Computed values

We ran HSE on W$_\text{Hf}$ in ferroelectric orthorhombic HfO$_{2}$ (charge -1, spin 3/2, about C1 symmetry, nucleus: Hf with 7 O at 2.05 to 2.27 Å, 3.4 Å from the atom with the most spin) (remark: hardly checked against measurements for such a metal; the electron may be partly the host's own; the isotropic part lacks core polarization) and found that its isotropic component of the ¹⁷⁷Hf hyperfine tensor is 7.00 MHz and its ¹⁷⁷Hf anisotropic hyperfine parameter b (A∥ = a + 2b) is 0.20 MHz.